Relaxed structures from a DFT study of P at the Σ13 (510)[001] symmetric tilt grain boundary in fcc Cu

They can include metastable forms and reference structures, such as a clean host or a free molecule. Learned potentials proposed many of the starting structures, and made any amorphous part.

A periodic cell (203 Cu and 1 P atoms), relaxed in r2SCAN with the first 36 atoms held:
204
Lattice="10.727 0 0 0 9.1162 0 0 0 24.288" pbc="T T T"
Cu 2.682 0.606 0
Cu 6.257 0.606 0
Cu 9.833 0.606 0
Cu 0.894 4.289 0
Cu 4.47 4.289 0
Cu 8.045 4.289 0
Cu 2.682 6.128 0
Cu 6.257 6.128 0
Cu 9.833 6.128 0
Cu 0.894 7.963 0
Cu 4.47 7.963 0
Cu 8.045 7.963 0
Cu 2.682 2.718 1.156
Cu 6.257 2.718 1.156
Cu 9.833 2.718 1.156
Cu 0.894 0.916 1.518
Cu 4.47 0.916 1.518
Cu 8.045 0.916 1.518
Cu 2.682 8.123 1.769
Cu 6.257 8.123 1.769
Cu 9.833 8.123 1.769
Cu 0.894 6.397 1.901
Cu 4.47 6.397 1.901
Cu 8.045 6.397 1.901
Cu 0.894 6.397 22.387
Cu 4.47 6.397 22.387
Cu 8.045 6.397 22.387
Cu 2.682 8.123 22.519
Cu 6.257 8.123 22.519
Cu 9.833 8.123 22.519
Cu 0.894 0.916 22.77
Cu 4.47 0.916 22.77
Cu 8.045 0.916 22.77
Cu 2.682 2.718 23.132
Cu 6.257 2.718 23.132
Cu 9.833 2.718 23.132
Cu 2.683 4.808 2.242
Cu 6.258 4.809 2.241
Cu 9.832 4.808 2.242
Cu 0.895 3.075 2.749
Cu 4.473 3.075 2.745
Cu 8.044 3.075 2.744
Cu 2.685 1.209 3.154
Cu 6.259 1.209 3.151
Cu 9.832 1.21 3.153
Cu 0.895 8.508 3.484
Cu 4.473 8.511 3.483
Cu 8.045 8.513 3.483
Cu 2.688 6.783 3.802
Cu 6.259 6.785 3.803
Cu 9.827 6.784 3.802
Cu 0.895 5.118 4.101
Cu 4.478 5.112 4.105
Cu 8.041 5.111 4.106
Cu 2.691 3.375 4.442
Cu 6.259 3.371 4.449
Cu 9.829 3.374 4.441
Cu 0.897 1.569 4.823
Cu 4.477 1.576 4.826
Cu 8.043 1.577 4.826
Cu 2.691 8.903 5.208
Cu 6.26 8.909 5.212
Cu 9.831 8.904 5.209
Cu 0.897 7.158 5.58
Cu 4.483 7.156 5.586
Cu 8.04 7.156 5.587
Cu 2.698 5.418 5.905
Cu 6.261 5.415 5.917
Cu 9.823 5.418 5.906
Cu 0.898 3.679 6.177
Cu 4.476 3.681 6.215
Cu 8.047 3.681 6.217
Cu 2.69 1.933 6.542
Cu 9.833 1.934 6.543
Cu 6.262 1.939 6.558
Cu 0.899 0.18 6.937
Cu 4.48 0.184 6.939
Cu 8.044 0.183 6.939
Cu 2.693 7.52 7.311
Cu 6.262 7.522 7.328
Cu 9.832 7.52 7.314
Cu 0.898 5.744 7.634
Cu 4.487 5.726 7.688
Cu 8.038 5.727 7.691
Cu 2.699 3.984 7.994
Cu 6.263 3.987 8.024
Cu 9.825 3.985 7.996
Cu 0.899 2.29 8.311
Cu 4.472 2.313 8.333
Cu 8.056 2.313 8.334
Cu 2.687 0.583 8.664
Cu 6.264 0.587 8.681
Cu 9.841 0.581 8.663
Cu 0.901 7.877 9.014
Cu 4.473 7.884 9.01
Cu 8.055 7.882 9.009
Cu 2.692 6.023 9.368
Cu 6.261 6.034 9.419
Cu 9.834 6.019 9.375
P 0.903 4.316 9.661
Cu 4.514 4.284 9.886
Cu 8.012 4.287 9.889
Cu 6.266 2.683 10.239
Cu 2.614 2.791 10.257
Cu 9.918 2.8 10.268
Cu 0.9 0.942 10.381
Cu 4.434 1.019 10.385
Cu 8.1 1.019 10.385
Cu 2.689 8.157 10.635
Cu 6.266 8.195 10.639
Cu 9.842 8.154 10.635
Cu 0.903 6.171 11.027
Cu 4.444 6.361 11.014
Cu 8.079 6.363 11.014
Cu 6.267 1.148 12.141
Cu 2.664 1.151 12.136
Cu 9.869 1.151 12.137
Cu 4.462 2.981 12.14
Cu 8.069 2.982 12.141
Cu 6.263 4.8 12.103
Cu 0.902 8.426 12.122
Cu 4.477 8.512 12.139
Cu 8.057 8.511 12.14
Cu 0.906 3.048 12.185
Cu 2.767 4.845 12.488
Cu 9.77 4.844 12.474
Cu 0.904 6.41 13.348
Cu 4.554 6.424 13.329
Cu 7.984 6.422 13.327
Cu 2.698 8.201 13.665
Cu 6.268 8.23 13.679
Cu 9.837 8.199 13.666
Cu 0.904 0.964 13.898
Cu 4.474 0.988 13.915
Cu 8.059 0.988 13.915
Cu 6.267 2.707 14.043
Cu 2.692 2.708 14.059
Cu 9.843 2.711 14.057
Cu 0.904 4.312 14.423
Cu 4.503 4.31 14.41
Cu 8.035 4.309 14.408
Cu 2.719 6.046 14.903
Cu 9.815 6.045 14.902
Cu 6.269 6.059 14.96
Cu 0.904 7.912 15.316
Cu 4.482 7.914 15.322
Cu 8.051 7.913 15.321
Cu 2.688 0.601 15.635
Cu 6.265 0.609 15.647
Cu 9.843 0.601 15.634
Cu 0.902 2.318 15.951
Cu 4.476 2.327 15.958
Cu 8.053 2.327 15.957
Cu 2.691 3.999 16.267
Cu 6.266 3.991 16.27
Cu 9.84 3.998 16.267
Cu 0.901 5.741 16.594
Cu 4.476 5.736 16.622
Cu 8.056 5.736 16.623
Cu 2.689 7.531 16.981
Cu 6.265 7.541 16.999
Cu 9.841 7.531 16.98
Cu 0.9 0.203 17.371
Cu 4.472 0.208 17.372
Cu 8.055 0.207 17.371
Cu 2.686 1.956 17.742
Cu 6.262 1.956 17.748
Cu 9.839 1.955 17.742
Cu 0.899 3.694 18.066
Cu 4.473 3.691 18.078
Cu 8.052 3.691 18.078
Cu 2.683 5.424 18.371
Cu 6.263 5.422 18.375
Cu 9.844 5.424 18.372
Cu 0.899 7.16 18.703
Cu 4.472 7.165 18.709
Cu 8.053 7.165 18.709
Cu 2.684 8.916 19.084
Cu 6.261 8.92 19.088
Cu 9.839 8.916 19.084
Cu 0.897 1.591 19.47
Cu 4.47 1.591 19.472
Cu 8.049 1.59 19.473
Cu 2.683 3.385 19.843
Cu 6.26 3.383 19.847
Cu 9.838 3.384 19.844
Cu 0.896 5.117 20.18
Cu 4.47 5.119 20.181
Cu 8.049 5.119 20.181
Cu 2.683 6.787 20.484
Cu 6.26 6.787 20.484
Cu 9.837 6.787 20.484
Cu 0.896 8.515 20.806
Cu 4.471 8.516 20.807
Cu 8.047 8.516 20.808
Cu 2.682 1.215 21.138
Cu 6.258 1.216 21.14
Cu 9.836 1.215 21.138
Cu 0.895 3.082 21.548
Cu 4.469 3.082 21.546
Cu 8.047 3.082 21.546
Cu 2.68 4.811 22.049
Cu 6.257 4.81 22.047
Cu 9.833 4.811 22.049

A periodic cell (204 Cu and 1 P atoms), relaxed in r2SCAN with the first 36 atoms held:
205
Lattice="10.727 0 0 0 9.1162 0 0 0 24.288" pbc="T T T"
Cu 2.682 0.606 0
Cu 6.257 0.606 0
Cu 9.833 0.606 0
Cu 0.894 4.289 0
Cu 4.47 4.289 0
Cu 8.045 4.289 0
Cu 2.682 6.128 0
Cu 6.257 6.128 0
Cu 9.833 6.128 0
Cu 0.894 7.963 0
Cu 4.47 7.963 0
Cu 8.045 7.963 0
Cu 2.682 2.718 1.156
Cu 6.257 2.718 1.156
Cu 9.833 2.718 1.156
Cu 0.894 0.916 1.518
Cu 4.47 0.916 1.518
Cu 8.045 0.916 1.518
Cu 2.682 8.123 1.769
Cu 6.257 8.123 1.769
Cu 9.833 8.123 1.769
Cu 0.894 6.397 1.901
Cu 4.47 6.397 1.901
Cu 8.045 6.397 1.901
Cu 0.894 6.397 22.387
Cu 4.47 6.397 22.387
Cu 8.045 6.397 22.387
Cu 2.682 8.123 22.519
Cu 6.257 8.123 22.519
Cu 9.833 8.123 22.519
Cu 0.894 0.916 22.77
Cu 4.47 0.916 22.77
Cu 8.045 0.916 22.77
Cu 2.682 2.718 23.132
Cu 6.257 2.718 23.132
Cu 9.833 2.718 23.132
Cu 2.682 4.813 2.229
Cu 6.258 4.813 2.237
Cu 9.834 4.813 2.236
Cu 0.895 3.083 2.736
Cu 4.471 3.083 2.736
Cu 8.047 3.085 2.735
Cu 2.682 1.215 3.148
Cu 6.257 1.215 3.143
Cu 9.836 1.215 3.142
Cu 0.9 8.516 3.478
Cu 4.466 8.518 3.479
Cu 8.046 8.516 3.474
Cu 2.684 6.788 3.798
Cu 6.257 6.791 3.798
Cu 9.836 6.79 3.797
Cu 0.901 5.121 4.092
Cu 4.467 5.12 4.095
Cu 8.048 5.124 4.101
Cu 2.684 3.386 4.428
Cu 6.259 3.384 4.429
Cu 9.838 3.385 4.429
Cu 0.896 1.591 4.812
Cu 4.473 1.59 4.813
Cu 8.049 1.584 4.802
Cu 2.685 8.921 5.208
Cu 6.253 8.919 5.191
Cu 9.844 8.917 5.19
Cu 0.911 7.161 5.572
Cu 4.463 7.161 5.573
Cu 8.049 7.179 5.57
Cu 2.687 5.416 5.907
Cu 6.247 5.43 5.893
Cu 9.853 5.432 5.892
Cu 0.895 3.706 6.196
Cu 4.477 3.705 6.195
Cu 8.049 3.682 6.181
Cu 6.263 1.948 6.523
Cu 9.835 1.948 6.524
Cu 2.686 1.978 6.515
Cu 0.902 0.194 6.922
Cu 4.472 0.192 6.922
Cu 8.05 0.203 6.902
Cu 2.688 7.51 7.309
Cu 6.225 7.555 7.289
Cu 9.879 7.556 7.29
Cu 8.053 5.741 7.575
Cu 0.914 5.747 7.69
Cu 4.461 5.747 7.688
Cu 2.688 4.011 8.023
Cu 6.284 3.992 7.981
Cu 9.816 3.99 7.981
Cu 0.888 2.342 8.288
Cu 4.489 2.343 8.289
Cu 8.05 2.305 8.312
Cu 6.253 0.597 8.639
Cu 9.851 0.598 8.64
Cu 2.69 0.658 8.57
Cu 8.054 7.907 8.93
Cu 0.944 7.869 9.088
Cu 4.438 7.867 9.088
Cu 6.351 6.071 9.259
Cu 9.756 6.071 9.261
Cu 2.689 5.999 9.494
Cu 0.839 4.299 9.801
Cu 4.539 4.302 9.805
Cu 8.054 4.313 9.826
Cu 6.308 2.723 10.236
Cu 9.8 2.719 10.232
Cu 2.691 2.854 10.297
Cu 8.054 0.975 10.368
Cu 0.879 1.089 10.37
Cu 4.506 1.09 10.371
P 2.696 8.66 10.515
Cu 6.332 8.212 10.602
Cu 9.78 8.212 10.602
Cu 8.05 6.346 11.016
Cu 0.458 6.211 11.09
Cu 4.937 6.211 11.096
Cu 2.697 6.759 11.787
Cu 9.844 1.115 12.149
Cu 0.947 8.468 12.065
Cu 4.443 8.469 12.067
Cu 6.269 1.117 12.152
Cu 2.694 1.246 12.187
Cu 8.059 2.909 12.155
Cu 0.813 2.978 12.161
Cu 4.572 2.983 12.163
Cu 8.056 8.486 12.172
Cu 6.386 4.74 12.491
Cu 9.733 4.738 12.491
Cu 2.691 4.536 12.553
Cu 0.88 6.375 13.38
Cu 4.507 6.372 13.384
Cu 8.06 6.412 13.352
Cu 6.232 8.175 13.653
Cu 9.882 8.177 13.651
Cu 2.692 8.233 13.768
Cu 0.888 0.939 13.927
Cu 4.496 0.942 13.928
Cu 8.057 0.94 13.944
Cu 6.291 2.655 14.103
Cu 9.823 2.652 14.102
Cu 2.692 2.633 14.162
Cu 0.881 4.256 14.453
Cu 4.505 4.254 14.455
Cu 8.058 4.283 14.452
Cu 2.692 6.003 14.928
Cu 6.286 6.022 14.951
Cu 9.828 6.024 14.952
Cu 8.056 7.891 15.315
Cu 0.887 7.882 15.354
Cu 4.494 7.882 15.354
Cu 2.689 0.581 15.69
Cu 6.271 0.562 15.661
Cu 9.837 0.561 15.662
Cu 0.886 2.284 15.995
Cu 4.492 2.284 15.998
Cu 8.053 2.288 15.992
Cu 2.69 3.968 16.297
Cu 6.273 3.968 16.3
Cu 9.835 3.969 16.299
Cu 0.899 5.711 16.625
Cu 4.481 5.71 16.623
Cu 8.054 5.715 16.647
Cu 2.689 7.503 16.994
Cu 6.277 7.509 17.006
Cu 9.829 7.509 17.008
Cu 0.895 0.179 17.398
Cu 4.481 0.179 17.398
Cu 8.051 0.177 17.391
Cu 2.687 1.938 17.771
Cu 6.267 1.929 17.77
Cu 9.835 1.929 17.77
Cu 0.897 3.674 18.095
Cu 4.477 3.675 18.094
Cu 8.051 3.671 18.098
Cu 2.688 5.404 18.387
Cu 6.26 5.405 18.392
Cu 9.841 5.403 18.393
Cu 0.898 7.143 18.718
Cu 4.476 7.143 18.717
Cu 8.049 7.145 18.727
Cu 2.687 8.899 19.095
Cu 6.262 8.898 19.102
Cu 9.836 8.899 19.102
Cu 0.897 1.577 19.487
Cu 4.472 1.577 19.485
Cu 8.048 1.574 19.488
Cu 2.684 3.371 19.86
Cu 6.26 3.37 19.859
Cu 9.836 3.37 19.86
Cu 0.898 5.107 20.195
Cu 4.47 5.107 20.194
Cu 8.046 5.107 20.193
Cu 2.685 6.778 20.49
Cu 6.258 6.776 20.494
Cu 9.836 6.776 20.494
Cu 0.897 8.507 20.813
Cu 4.471 8.508 20.813
Cu 8.046 8.506 20.816
Cu 2.683 1.206 21.145
Cu 6.258 1.208 21.146
Cu 9.835 1.207 21.147
Cu 0.894 3.077 21.554
Cu 4.471 3.076 21.553
Cu 8.046 3.077 21.554
Cu 2.681 4.809 22.058
Cu 6.256 4.808 22.056
Cu 9.831 4.809 22.058

A periodic cell (203 Cu and 1 P atoms), relaxed in r2SCAN with the first 36 atoms held:
204
Lattice="10.727 0 0 0 9.1162 0 0 0 24.288" pbc="T T T"
Cu 2.682 0.606 0
Cu 6.257 0.606 0
Cu 9.833 0.606 0
Cu 0.894 4.289 0
Cu 4.47 4.289 0
Cu 8.045 4.289 0
Cu 2.682 6.128 0
Cu 6.257 6.128 0
Cu 9.833 6.128 0
Cu 0.894 7.963 0
Cu 4.47 7.963 0
Cu 8.045 7.963 0
Cu 2.682 2.718 1.156
Cu 6.257 2.718 1.156
Cu 9.833 2.718 1.156
Cu 0.894 0.916 1.518
Cu 4.47 0.916 1.518
Cu 8.045 0.916 1.518
Cu 2.682 8.123 1.769
Cu 6.257 8.123 1.769
Cu 9.833 8.123 1.769
Cu 0.894 6.397 1.901
Cu 4.47 6.397 1.901
Cu 8.045 6.397 1.901
Cu 0.894 6.397 22.387
Cu 4.47 6.397 22.387
Cu 8.045 6.397 22.387
Cu 2.682 8.123 22.519
Cu 6.257 8.123 22.519
Cu 9.833 8.123 22.519
Cu 0.894 0.916 22.77
Cu 4.47 0.916 22.77
Cu 8.045 0.916 22.77
Cu 2.682 2.718 23.132
Cu 6.257 2.718 23.132
Cu 9.833 2.718 23.132
Cu 2.682 4.809 2.241
Cu 6.256 4.808 2.24
Cu 9.834 4.809 2.238
Cu 0.895 3.075 2.743
Cu 4.47 3.075 2.744
Cu 8.047 3.075 2.741
Cu 6.259 1.21 3.148
Cu 9.834 1.209 3.147
Cu 2.682 1.21 3.152
Cu 0.895 8.513 3.481
Cu 4.472 8.512 3.481
Cu 8.046 8.509 3.479
Cu 2.682 6.784 3.804
Cu 6.261 6.78 3.798
Cu 9.832 6.781 3.797
Cu 0.894 5.109 4.104
Cu 4.472 5.109 4.104
Cu 8.048 5.109 4.098
Cu 2.684 3.373 4.445
Cu 6.263 3.371 4.441
Cu 9.832 3.371 4.44
Cu 0.893 1.577 4.821
Cu 4.477 1.576 4.822
Cu 8.048 1.576 4.816
Cu 2.685 8.905 5.205
Cu 6.267 8.904 5.201
Cu 9.83 8.906 5.201
Cu 8.049 7.15 5.577
Cu 0.887 7.153 5.573
Cu 4.483 7.152 5.573
Cu 2.686 5.418 5.905
Cu 6.273 5.411 5.903
Cu 9.825 5.41 5.903
Cu 0.887 3.679 6.204
Cu 4.486 3.68 6.205
Cu 8.048 3.678 6.211
Cu 2.687 1.931 6.536
Cu 6.272 1.935 6.543
Cu 9.827 1.935 6.543
Cu 0.886 0.175 6.918
Cu 4.487 0.174 6.918
Cu 8.05 0.182 6.928
Cu 2.687 7.521 7.294
Cu 6.277 7.515 7.307
Cu 9.823 7.516 7.306
Cu 0.878 5.731 7.652
Cu 4.495 5.73 7.654
Cu 8.05 5.723 7.686
Cu 2.688 3.98 7.961
Cu 6.274 3.983 8.016
Cu 9.828 3.983 8.016
Cu 0.886 2.286 8.302
Cu 4.491 2.286 8.302
Cu 8.052 2.306 8.333
Cu 2.688 0.57 8.633
Cu 6.274 0.569 8.662
Cu 9.829 0.568 8.66
Cu 0.89 7.876 8.984
Cu 4.488 7.875 8.986
Cu 8.052 7.882 9.008
Cu 2.686 6.063 9.312
Cu 6.267 6.024 9.398
Cu 9.836 6.025 9.393
Cu 0.883 4.282 9.789
Cu 4.495 4.28 9.79
Cu 8.052 4.29 9.894
Cu 2.688 2.632 10.15
Cu 6.263 2.704 10.236
Cu 9.845 2.704 10.236
Cu 0.895 0.963 10.369
Cu 4.486 0.967 10.37
Cu 8.054 0.981 10.383
Cu 2.689 8.219 10.61
Cu 9.853 8.163 10.649
Cu 6.255 8.164 10.652
Cu 0.921 6.348 11.005
Cu 4.447 6.349 11.005
Cu 8.056 6.376 11.008
P 2.692 4.689 11.363
Cu 6.239 1.164 12.144
Cu 9.875 1.164 12.145
Cu 8.06 2.964 12.135
Cu 8.057 8.521 12.149
Cu 2.689 1.141 12.16
Cu 0.973 3.072 12.167
Cu 4.414 3.062 12.158
Cu 0.914 8.484 12.155
Cu 4.467 8.489 12.153
Cu 6.329 4.822 12.253
Cu 9.784 4.834 12.274
Cu 0.908 6.386 13.343
Cu 4.487 6.393 13.346
Cu 8.05 6.427 13.325
Cu 2.694 8.189 13.688
Cu 6.264 8.212 13.669
Cu 9.847 8.204 13.668
Cu 0.908 0.994 13.917
Cu 4.475 0.998 13.915
Cu 8.056 1.006 13.908
Cu 6.251 2.735 14.034
Cu 9.86 2.734 14.034
Cu 2.691 2.688 14.132
Cu 8.055 4.308 14.389
Cu 0.898 4.31 14.488
Cu 4.488 4.311 14.486
Cu 6.274 6.041 14.915
Cu 9.837 6.037 14.907
Cu 2.694 6.063 14.971
Cu 0.902 7.907 15.317
Cu 4.483 7.91 15.32
Cu 8.054 7.916 15.311
Cu 6.269 0.605 15.634
Cu 9.839 0.604 15.633
Cu 2.692 0.587 15.656
Cu 8.054 2.329 15.95
Cu 0.898 2.316 15.978
Cu 4.483 2.316 15.978
Cu 2.691 4 16.291
Cu 6.281 3.994 16.282
Cu 9.828 3.993 16.281
Cu 0.89 5.742 16.626
Cu 4.491 5.743 16.628
Cu 8.056 5.738 16.608
Cu 2.691 7.54 17.009
Cu 6.272 7.534 16.985
Cu 9.836 7.534 16.982
Cu 0.896 0.2 17.373
Cu 4.482 0.2 17.375
Cu 8.052 0.207 17.369
Cu 6.269 1.953 17.747
Cu 9.834 1.952 17.746
Cu 2.689 1.95 17.755
Cu 0.897 3.692 18.083
Cu 4.478 3.693 18.084
Cu 8.052 3.69 18.085
Cu 2.688 5.424 18.383
Cu 6.27 5.423 18.378
Cu 9.834 5.424 18.379
Cu 0.895 7.163 18.711
Cu 4.48 7.163 18.713
Cu 8.051 7.164 18.708
Cu 2.686 8.918 19.095
Cu 6.265 8.916 19.088
Cu 9.835 8.916 19.086
Cu 0.894 1.587 19.473
Cu 4.476 1.589 19.474
Cu 8.049 1.589 19.474
Cu 2.685 3.383 19.849
Cu 6.261 3.381 19.851
Cu 9.836 3.382 19.851
Cu 0.895 5.12 20.185
Cu 4.474 5.119 20.185
Cu 8.047 5.117 20.185
Cu 2.686 6.786 20.487
Cu 6.262 6.787 20.487
Cu 9.834 6.787 20.487
Cu 0.895 8.515 20.809
Cu 4.473 8.515 20.809
Cu 8.048 8.516 20.808
Cu 2.683 1.216 21.142
Cu 6.26 1.214 21.141
Cu 9.834 1.214 21.141
Cu 0.895 3.082 21.548
Cu 4.47 3.082 21.548
Cu 8.046 3.082 21.55
Cu 2.681 4.811 22.049
Cu 9.833 4.811 22.05
Cu 6.257 4.811 22.051

A slab (204 Cu and 1 P atoms), relaxed in r2SCAN with the first 36 atoms held:
205
Lattice="10.727 0 0 0 9.1162 0 0 0 36.42" pbc="T T F"
Cu 0.897 6.409 17.013
Cu 4.473 6.409 17.013
Cu 8.048 6.409 17.013
Cu 2.685 8.138 17.146
Cu 6.261 8.138 17.146
Cu 9.836 8.138 17.146
Cu 0.897 0.931 17.391
Cu 4.473 0.931 17.391
Cu 8.048 0.931 17.391
Cu 2.685 2.721 17.74
Cu 6.261 2.721 17.74
Cu 9.836 2.721 17.74
Cu 2.685 0.624 18.911
Cu 6.261 0.624 18.911
Cu 9.836 0.624 18.911
Cu 0.897 4.307 18.859
Cu 4.473 4.307 18.859
Cu 8.048 4.307 18.859
Cu 2.685 6.146 18.915
Cu 6.261 6.146 18.915
Cu 9.836 6.146 18.915
Cu 0.897 7.982 18.912
Cu 4.473 7.982 18.912
Cu 8.048 7.982 18.912
Cu 2.685 2.747 20.052
Cu 6.261 2.747 20.052
Cu 9.836 2.747 20.052
Cu 0.897 0.942 20.418
Cu 4.473 0.942 20.418
Cu 8.048 0.942 20.418
Cu 2.685 8.139 20.676
Cu 6.261 8.139 20.676
Cu 9.836 8.139 20.676
Cu 0.897 6.412 20.809
Cu 4.473 6.412 20.809
Cu 8.048 6.412 20.809
P 9.846 6.911 6.295
Cu 0.799 8.601 6.457
Cu 8.164 8.603 6.455
Cu 4.481 8.678 6.48
Cu 2.64 1.209 6.781
Cu 6.321 1.21 6.78
Cu 9.844 1.32 6.789
Cu 4.48 2.935 7.096
Cu 0.925 2.991 7.107
Cu 8.036 2.991 7.104
Cu 9.847 4.751 7.294
Cu 2.729 4.703 7.431
Cu 6.231 4.704 7.428
Cu 0.943 6.437 7.677
Cu 8.021 6.439 7.68
Cu 4.48 6.488 7.719
Cu 2.682 8.209 8.055
Cu 6.28 8.21 8.055
Cu 9.843 8.273 8.214
Cu 0.905 0.904 8.484
Cu 4.481 0.885 8.474
Cu 8.056 0.904 8.483
Cu 2.701 2.646 8.817
Cu 6.261 2.646 8.815
Cu 9.843 2.697 8.801
Cu 0.907 4.402 9.128
Cu 4.481 4.4 9.138
Cu 8.053 4.402 9.129
Cu 2.691 6.146 9.462
Cu 6.27 6.149 9.46
Cu 9.844 6.129 9.489
Cu 4.48 7.898 9.841
Cu 0.928 7.892 9.854
Cu 8.032 7.894 9.853
Cu 2.697 0.541 10.22
Cu 6.263 0.539 10.22
Cu 9.843 0.568 10.236
Cu 0.909 2.307 10.579
Cu 4.481 2.296 10.573
Cu 8.048 2.305 10.578
Cu 2.696 4.042 10.914
Cu 6.264 4.042 10.912
Cu 9.842 4.042 10.906
Cu 0.909 5.78 11.231
Cu 4.479 5.781 11.234
Cu 8.049 5.783 11.23
Cu 2.699 7.534 11.589
Cu 6.258 7.533 11.589
Cu 9.843 7.542 11.573
Cu 0.908 0.186 11.961
Cu 4.478 0.184 11.965
Cu 8.048 0.186 11.961
Cu 2.692 1.949 12.341
Cu 6.262 1.949 12.34
Cu 9.842 1.956 12.34
Cu 0.903 3.705 12.684
Cu 4.477 3.7 12.688
Cu 8.052 3.705 12.684
Cu 2.689 5.442 13.003
Cu 6.265 5.441 13.004
Cu 9.841 5.443 12.999
Cu 0.901 7.177 13.33
Cu 4.477 7.175 13.336
Cu 8.053 7.176 13.329
Cu 2.689 8.921 13.693
Cu 6.264 8.922 13.693
Cu 9.838 8.925 13.683
Cu 0.901 1.592 14.065
Cu 4.476 1.592 14.072
Cu 8.051 1.593 14.066
Cu 2.687 3.386 14.451
Cu 6.263 3.385 14.451
Cu 9.839 3.387 14.451
Cu 0.898 5.128 14.8
Cu 4.475 5.127 14.797
Cu 8.05 5.127 14.8
Cu 2.686 6.8 15.113
Cu 6.263 6.802 15.112
Cu 9.838 6.803 15.107
Cu 0.898 8.53 15.427
Cu 4.475 8.529 15.427
Cu 8.051 8.53 15.426
Cu 2.685 1.22 15.747
Cu 6.262 1.22 15.747
Cu 9.838 1.22 15.746
Cu 0.898 3.086 16.152
Cu 4.474 3.088 16.154
Cu 8.049 3.085 16.151
Cu 2.685 4.819 16.666
Cu 6.26 4.82 16.668
Cu 9.835 4.82 16.667
Cu 2.685 4.826 21.163
Cu 6.261 4.825 21.164
Cu 9.835 4.825 21.164
Cu 0.898 3.094 21.657
Cu 4.474 3.093 21.658
Cu 8.049 3.093 21.658
Cu 2.685 1.237 22.054
Cu 6.261 1.237 22.055
Cu 9.836 1.237 22.054
Cu 0.898 8.541 22.383
Cu 4.473 8.541 22.383
Cu 8.049 8.541 22.383
Cu 2.686 6.807 22.714
Cu 6.26 6.807 22.714
Cu 9.836 6.807 22.714
Cu 0.898 5.13 23.021
Cu 4.473 5.13 23.02
Cu 8.048 5.13 23.021
Cu 2.686 3.392 23.365
Cu 6.261 3.392 23.365
Cu 9.837 3.392 23.364
Cu 0.898 1.601 23.741
Cu 4.473 1.601 23.741
Cu 8.05 1.601 23.741
Cu 2.687 8.937 24.113
Cu 6.262 8.937 24.113
Cu 9.838 8.937 24.112
Cu 0.9 7.186 24.48
Cu 4.475 7.186 24.481
Cu 8.05 7.186 24.48
Cu 2.688 5.441 24.822
Cu 6.263 5.441 24.822
Cu 9.839 5.441 24.822
Cu 0.9 3.707 25.139
Cu 4.476 3.707 25.139
Cu 8.052 3.707 25.139
Cu 2.688 1.966 25.476
Cu 6.264 1.966 25.476
Cu 9.84 1.966 25.476
Cu 0.9 0.203 25.845
Cu 4.476 0.204 25.846
Cu 8.051 0.204 25.846
Cu 2.689 7.545 26.22
Cu 6.265 7.545 26.22
Cu 9.84 7.544 26.219
Cu 0.901 5.792 26.583
Cu 4.476 5.792 26.583
Cu 8.052 5.792 26.583
Cu 2.688 4.057 26.928
Cu 6.264 4.057 26.928
Cu 9.84 4.057 26.928
Cu 0.901 2.325 27.253
Cu 4.476 2.325 27.252
Cu 8.052 2.325 27.253
Cu 2.688 0.57 27.579
Cu 6.263 0.57 27.579
Cu 9.839 0.57 27.579
Cu 0.9 7.915 27.935
Cu 4.476 7.915 27.935
Cu 8.051 7.915 27.935
Cu 2.687 6.1 28.363
Cu 6.263 6.1 28.363
Cu 9.838 6.1 28.363
Cu 0.9 4.377 28.7
Cu 4.475 4.377 28.7
Cu 8.051 4.377 28.7
Cu 2.688 2.634 28.969
Cu 6.263 2.634 28.969
Cu 9.839 2.634 28.969
Cu 0.9 0.898 29.287
Cu 4.476 0.898 29.287
Cu 8.051 0.898 29.286
Cu 2.688 8.278 29.614
Cu 6.263 8.278 29.613
Cu 9.839 8.278 29.613
Cu 0.9 6.572 29.937
Cu 4.475 6.571 29.937
Cu 8.051 6.572 29.938
